* CdAs2 (P43212, tetragonal): r2SCAN meta-GGA crystallographic density Dx 5.29 g/cm3, formation energy ΔEcp relative to the most competing phases 5 meV atom⁻¹, cohesive energy 2.41 eV atom⁻¹ [measured: CdAs2 (tetragonal, I4122): density 5.64 g/cm³]
* Ag4ZrTe4 (P2/m, monoclinic): r²SCAN+rVV10 crystallographic density Dx 7.20 g/cm3, formation energy ΔEcp relative to the most competing phases 89 meV atom⁻¹, cohesive energy 3.48 eV atom⁻¹
* Sc2FeRh5B2 (P4/mbm, tetragonal): r2SCAN meta-GGA crystallographic density Dx 8.65 g/cm3, formation energy ΔEcp relative to the most competing phases -52 meV atom⁻¹, cohesive energy 6.04 eV atom⁻¹, electronic DOS g(EF) 0.27 per eV per atom
* B2 PdBe: r2SCAN meta-GGA crystallographic density Dx 8.62 g/cm3, formation energy ΔEcp relative to the most competing phases -42 meV atom⁻¹, cohesive energy 4.53 eV atom⁻¹, electronic DOS g(EF) 0.46 per eV per atom [measured: density 8.54 g/cm³ (X-ray density)]
* Gd3LuTa12O36 (Cm, monoclinic): r2SCAN meta-GGA crystallographic density Dx 8.70 g/cm3, formation energy ΔEcp relative to the most competing phases 4 meV atom⁻¹, cohesive energy 7.41 eV atom⁻¹
* PrThRh2 (Amm2): r2SCAN meta-GGA crystallographic density Dx 10.43 g/cm3, formation energy ΔEcp relative to the most competing phases 9 meV atom⁻¹, electronic DOS g(EF) 0.61 per eV per atom
* SrMn2P2 (I4/mmm, tetragonal): r2SCAN meta-GGA crystallographic density Dx 4.36 g/cm3, formation energy ΔEcp relative to the most competing phases -123 meV atom⁻¹, cohesive energy 4.00 eV atom⁻¹
* LiLa2RuO6 (P21/c): r²SCAN+U crystallographic density Dx 6.50 g/cm3, formation energy ΔEcp relative to the most competing phases -51 meV atom⁻¹
* Li3FeAl2O6 (C2/m, monoclinic): r2SCAN meta-GGA crystallographic density Dx 3.74 g/cm3, formation energy ΔEcp relative to the most competing phases 28 meV atom⁻¹, cohesive energy 5.39 eV atom⁻¹
* Rh2CdGe (P4/mmm): r2SCAN meta-GGA crystallographic density Dx 10.76 g/cm3, formation energy ΔEcp relative to the most competing phases 2 meV atom⁻¹, cohesive energy 4.36 eV atom⁻¹, electronic DOS g(EF) 0.33 per eV per atom
* Hf10In3Sb3 (P-62m, hexagonal): r²SCAN+rVV10 crystallographic density Dx 12.04 g/cm3, formation energy ΔEcp relative to the most competing phases 20 meV atom⁻¹, cohesive energy 5.63 eV atom⁻¹, electronic DOS g(EF) 0.44 per eV per atom
* Ti15VSi16 (Cm, monoclinic): r2SCAN meta-GGA crystallographic density Dx 4.32 g/cm3, formation energy ΔEcp relative to the most competing phases 16 meV atom⁻¹, cohesive energy 5.44 eV atom⁻¹, electronic DOS g(EF) 0.30 per eV per atom
* LiNiNbO4 (P4322, tetragonal): r²SCAN+U crystallographic density Dx 4.78 g/cm3, formation energy ΔEcp relative to the most competing phases 44 meV atom⁻¹
* SrHf7O15 (P-1, triclinic): r2SCAN meta-GGA crystallographic density Dx 9.47 g/cm3, formation energy ΔEcp relative to the most competing phases 73 meV atom⁻¹, cohesive energy 7.56 eV atom⁻¹
* Hg2InBi5 (Cm, monoclinic): r²SCAN+rVV10 crystallographic density Dx 10.91 g/cm3, formation energy ΔEcp relative to the most competing phases 118 meV atom⁻¹, cohesive energy 2.00 eV atom⁻¹, electronic DOS g(EF) 0.34 per eV per atom
* CuSn2Sb3 (Cc): r²SCAN+rVV10 crystallographic density Dx 5.90 g/cm3, formation energy ΔEcp relative to the most competing phases 39 meV atom⁻¹, cohesive energy 3.21 eV atom⁻¹, electronic DOS g(EF) 0.05 per eV per atom
* NaSr9Fe5Mo5O30 (I-4, tetragonal): r²SCAN+U crystallographic density Dx 5.52 g/cm3, formation energy ΔEcp relative to the most competing phases 20 meV atom⁻¹
* La3SbI3 (I4132, cubic): r2SCAN meta-GGA crystallographic density Dx 5.60 g/cm3, formation energy ΔEcp relative to the most competing phases -2 meV atom⁻¹, cohesive energy 4.14 eV atom⁻¹, electronic DOS g(EF) 0.58 per eV per atom
* YZrBi (I4/mmm, tetragonal): DFT (PBEsol) crystallographic density Dx 8.43 g/cm3, formation energy ΔEcp relative to the most competing phases -8 meV atom⁻¹, electronic DOS g(EF) 0.99 per eV per atom
* CdSnN2 (Pmc21, orthorhombic): r2SCAN meta-GGA crystallographic density Dx 6.91 g/cm3, formation energy ΔEcp relative to the most competing phases 137 meV atom⁻¹, cohesive energy 3.35 eV atom⁻¹
* CrVO4-type VPO4: r²SCAN+U+rVV10 crystallographic density Dx 3.81 g/cm3, formation energy ΔEcp relative to the most competing phases -55 meV atom⁻¹
* V4Ir4C3 (R-3m), no spin: r2SCAN meta-GGA crystallographic density Dx 13.51 g/cm3, cohesive energy 6.75 eV atom⁻¹, electronic DOS g(EF) 0.601 per eV per atom
* Ta3Ge (P42/n): DFT-LDA crystallographic density Dx 15.41 g/cm3, formation energy ΔEcp relative to the most competing phases -24 meV atom⁻¹, electronic DOS g(EF) 0.53 per eV per atom [measured: Ta3Ge (Fe3P type, I-4): density 14.83 g/cm³ (X-ray density, X-ray powder diffraction)]
* ordered Hf0.75Ti0.25C (Pm-3m, cubic): r2SCAN meta-GGA crystallographic density Dx 10.95 g/cm3, formation energy ΔEcp relative to the most competing phases 47 meV atom⁻¹, cohesive energy 7.79 eV atom⁻¹, electronic DOS g(EF) 0.12 per eV per atom
* Sr2AuSb (Fm-3m, cubic): r2SCAN meta-GGA crystallographic density Dx 6.69 g/cm3, cohesive energy 3.46 eV atom⁻¹
* LaMg11Hg (C2/m): r2SCAN meta-GGA crystallographic density Dx 3.29 g/cm3, formation energy ΔEcp relative to the most competing phases -3 meV atom⁻¹, cohesive energy 1.92 eV atom⁻¹, electronic DOS g(EF) 0.35 per eV per atom
* Cu3GeS4 (Pmn21, orthorhombic): r2SCAN meta-GGA crystallographic density Dx 4.52 g/cm3, cohesive energy 3.83 eV atom⁻¹, electronic DOS g(EF) 0.513 per eV per atom
* B33 ZrNi: r2SCAN meta-GGA crystallographic density Dx 7.52 g/cm3, formation energy ΔEcp relative to the most competing phases -68 meV atom⁻¹, cohesive energy 5.63 eV atom⁻¹, electronic DOS g(EF) 0.49 per eV per atom [measured: cohesive energy 5.88 eV per atom (B33 (CrB type))]
* CuGa15Bi8P8 (C2, monoclinic): r²SCAN+rVV10 crystallographic density Dx 6.35 g/cm3, formation energy ΔEcp relative to the most competing phases 104 meV atom⁻¹, cohesive energy 3.24 eV atom⁻¹, electronic DOS g(EF) 0.22 per eV per atom
* K16PbSi7Se8S16 (Cm, monoclinic): r²SCAN+rVV10 crystallographic density Dx 2.65 g/cm3, formation energy ΔEcp relative to the most competing phases 37 meV atom⁻¹, cohesive energy 3.74 eV atom⁻¹
* RbBi4Se7 (C2/m): r²SCAN+rVV10 crystallographic density Dx 6.27 g/cm3, formation energy ΔEcp relative to the most competing phases 24 meV atom⁻¹, cohesive energy 3.06 eV atom⁻¹
* Pd2Cu5 (C2/c): r2SCAN meta-GGA crystallographic density Dx 10.04 g/cm3, formation energy ΔEcp relative to the most competing phases 25 meV atom⁻¹, cohesive energy 4.03 eV atom⁻¹, electronic DOS g(EF) 0.31 per eV per atom